Computed values

Q: What does r2SCAN give for interstitial C at an asymmetric Σ75 (3 -4 0)/(2 -11 10) GB in fcc Ir, 52.2° (site ranked 82 of 160 by stability with a machine-learned interatomic potential (1 = most stable), 0.9 solute atoms/nm²) (remark: not checked against measurements)?
A: The segregation energy E_seg, referenced to the lowest-energy site in bulk Ir (negative means segregation is favorable) is -0.91 eV.